First-principles data

[transition-state theory on optB88-vdW//r2SCAN+rVV10] a-SiO2 slab with 4.1 surface OH per nm², reaction [CH3O3S]* + HfCl4 → Cl* + [CH3O3S]HfCl3 at a full inhibitor layer of methanesulfonic acid (bound by MeSO3H + OH* → CH3SO3* + H2O; 3.4 per nm²), cell footprint 1.45 nm², gas pressure set to 10 Pa (remark: not checked against measurements; one patch of a glass that a learned potential made; the slab has a lower form; with estimated vibrations): Arrhenius activation energy of the reaction from the adsorbed state (250 °C) = 1.30 eV, log10 of the rate constant of the reaction from the adsorbed state in s⁻¹ (250 °C) = 0.6, log10 of the reverse rate constant in s⁻¹ (250 °C) = 5.1, Arrhenius activation energy of desorption of the gaseous product (250 °C) = 1.35 eV, log10 of the rate constant of desorption of the gaseous product in s⁻¹ (250 °C) = 7.4, log10 of the reaction probability per collision (250 °C) = -6.3
[transition-state theory on r2SCAN+rVV10] a-Si3N4 surface bearing 4.3 NH2 groups and 4.3 NH groups per nm², reaction N-H* + GeCl4 → N-GeCl3* + HCl, cell footprint 1.16 nm², gas pressure set to 10 Pa (remark: this method missed its lab check on sticking probabilities; includes a surface proton's move; its edge-sharing tetrahedra may be unusually reactive; one patch of a glass that a learned potential made; the slab has a lower form): Arrhenius activation energy of the reaction from the adsorbed state (250 °C) = 0.69 eV, log10 of the prefactor of the reaction from the adsorbed state in s⁻¹ (250 °C) = 12.1, log10 of the rate constant of the reaction from the adsorbed state in s⁻¹ (250 °C) = 5.4
[transition-state theory on optB88-vdW//r2SCAN+rVV10] clean Ru(0001) surface, reaction MoCl5 → MoCl4* + Cl* at a full inhibitor layer of butanethiol (bound by BuSH → C4H9S* + ½ H2; 5.7 per nm²), cell footprint 1.57 nm², gas pressure set to 10 Pa (remark: not checked against measurements; each molecule is taken to wait as the bound ion; from a constrained structure, not a true saddle; its electronic state is in doubt; the adsorbed precursor is ionized, so this holds only at about one per cell; the inhibitors move aside, over an unknown barrier; the top may be a constrained point on the way into the layer; with estimated vibrations): Arrhenius activation energy of the reaction from the adsorbed state (400 °C) = 2.69 eV, log10 of the rate constant of the reaction from the adsorbed state in s⁻¹ (400 °C) = -7.7
[transition-state theory on optB88-vdW//r2SCAN+rVV10] clean W(110) surface, reaction Mo(CO)6 → Mo(CO)5* + CO* at a full inhibitor layer of 1-hexyne (bound by BuCCH → C6H9* + ½ H2; 5.4 per nm²), cell footprint 1.48 nm², gas pressure set to 10 Pa (remark: not checked against measurements; from a constrained structure, not a true saddle; with estimated vibrations): Arrhenius activation energy of the reaction from the adsorbed state (250 °C) = 4.90 eV, log10 of the rate constant of the reaction from the adsorbed state in s⁻¹ (250 °C) = -37.3, log10 of the reaction probability per collision (250 °C) = -49.1